First-principles data

ordered Sn0.25Ge0.75S2 (space group #5) | WC (remark: doubtful: it includes the strain energy of another functional's geometry) | ΔH_f: -0.3 eV atom⁻¹
LaBaTe2 (space group #166), ε_biax = +1% in the (0001) plane | r2SCAN | lowest zone-centre optic mode frequency (negative when imaginary): 82.45 1/cm
TiW3N4 (space group #6) | PBEsol | average DOS within approximately ±0.2 eV of the Fermi level: 0.219 states/eV per atom
ordered Hg0.8Zn0.2S (space group #119), under uniaxial strain of +0.5% in the [100] direction | Hartree-Fock | mean atomic volume: 27 Å³/atom
Al2GaInSb4 (space group #8) | r2SCAN | density: 4.916 g cm⁻³ | average nearest-neighbor distance ⟨d_NN⟩: 2.680 Å | lattice constant a: 14.66 Å | b-axis length: 4.425 Å | c-axis length: 7.673 Å | β (conventional cell): 99.99 °
BaMgPH (space group P63mc) | PBEsol | mean atomic volume: 22 Å³/atom
Cs4OBrI (space group #107) | r2SCAN (remark: doubtful) | orientationally averaged effective hole mass (harmonic average): 1.112 m₀
In3S (space group #166), fixed In3Se cell | HSE06 | average DOS within approximately ±0.2 eV of the Fermi level: 0.293 states/eV per atom | average electron speed at the Fermi level: 9.189 10⁵ m/s
SnCa6O8 (space group #225) | LDA | ΔH_f: -3.1 eV atom⁻¹
In4PAs2Sb (space group #25) | HSE06 | calculated VBM–CBM gap: 0.3 eV
ZnCo4Zr3 (space group #166) | MACE-MPA-0 (machine-learned potential) | Voigt–Reuss–Hill shear modulus: 49.68 GPa | modulus of elasticity (Hill average): 133.6 GPa | elastic constant C11: 219.0 GPa | elastic constant C12: 112.4 GPa | elastic constant C13: 102.4 GPa | elastic constant C33: 218.1 GPa
AgAuSn (space group I4mm) | PBEsol | mean atomic volume: 19 Å³/atom